Simulation summary

1. wurtzite GaN co-doped with Li (8.33% of cation sites) and Si (16.7% of cation sites), σ = 0, Ga36Si8Li4N48 SQS (one configuration), lowest path found for P reversal of 48 f.u., no constraint on the path: r2SCAN (remark: not checked against measurements) polarisation switching barrier 118.1 meV per formula unit
2. decomposition of *HCOOH to *HCO and *OH on PF3-modified Ir(111) (PF3 coverage 2.9 nm⁻²), surface cell area 1.03 nm²: harmonic transition-state theory on r2SCAN+rVV10//rev-vdW-DF2 (remark: the same calculation in rev-vdW-DF2 missed its lab check on clean surfaces' barriers; any barrier to entering the layer is left out) log10(reaction probability per collision from the gas) at 300 °C, site blocking by the layer ignored -0.2